First-principles data

second transition structure for HO₂⁻ oxidation of the Si-Si bond in water, SiH(SiH₃)₂-SiH₃ cluster model of silicon, no further explicit waters, etchant at 1 mol/L, multistep oxidation; at this point: Si-O forms, Si-Si breaks and O-O breaks by ωB97M-V/SMD//B3LYP-D4 => WBI(Si–Si_leaving) 0.62, q_IAO(central Si) 0.44 e, partial charge on the leaving silicon from intrinsic atomic orbital analysis 0.24 e
TS-2 of aqueous HF₂⁻ attack cleaving the Si–Si bond in SiF₃-SiH₂SiH₃, a silicon cluster model, 3 further explicit waters, etchant at 1 mol/L, associative path; at this point: Si-F forms and H transfer by ωB97M-V/SMD//B3LYP-D4 => WBI(Si–Si_leaving) 0.86, q_IAO(central Si) 1.69 e, partial charge on the leaving silicon from intrinsic atomic orbital analysis 0.10 e, bond order (Wiberg) of the nascent Si–F bond 0.15